First-principles data

| formula | space group | case | method | remark | result | experiment |
|---|---|---|---|---|---|---|
| NbSbBr | No. 156 | biaxially strained by -1% in the (0001) plane | WC | - | electronic density of states near the Fermi level (within about 0.2 eV) 0.596 states/eV per atom; mean Fermi velocity ⟨vF⟩ 3.915 10⁵ m/s | - |
| Pb2FeBiO6 | No. 225 | external pressure of 5 GPa | r²SCAN | not the ground state | electronic density of states near the Fermi level (within about 0.2 eV) 0.146 states/eV per atom; spin polarisation near the Fermi level 31.14 %; largest local magnetic moment (spin contribution) 2.931 μB | - |
| AlIn | No. 123 | +4.5% [001] uniaxial strain | r²SCAN | - | electronic density of states near the Fermi level (within about 0.2 eV) 0.425 states/eV per atom; longitudinal stress in uniaxial tension (+) or compression (−) 1.426 GPa | - |
| Nb3V3Ru2 | No. 160 | - | vdW-DF-cx | - | electronic density of states near the Fermi level (within about 0.2 eV) 0.656 states/eV per atom | - |
| RhCuAl4 | No. 97 | - | GGA-PBE | - | electronic density of states near the Fermi level (within about 0.2 eV) 0.385 states/eV per atom | - |
| Cu2In3 | C2/m | at 2.5 GPa | PBEsol+D3(BJ) | - | electronic density of states near the Fermi level (within about 0.2 eV) 0.352 states/eV per atom | - |
| ScTaSb2Cl2 | No. 10 | external pressure of 6 GPa | GGA-PBE | - | electronic density of states near the Fermi level (within about 0.2 eV) 0.491 states/eV per atom | - |
| fcc Ag | - | - | GGA-PBEsol | - | electronic density of states near the Fermi level (within about 0.2 eV) 0.265 states/eV per atom; VRH shear modulus G 33.87 GPa; Hill Young's modulus EH 92.87 GPa; C11 143.7 GPa; C12 108.0 GPa; C44 51.91 GPa | shear modulus = 30 GPa (fcc), Young's modulus = 76 GPa (fcc, 293 K), C11 = 122 GPa (cubic, single crystal, 298 K, adiabatic), C12 = 93.67 GPa (single crystal, 293 K, adiabatic), C44 = 46 GPa (cubic, single crystal, 298 K) |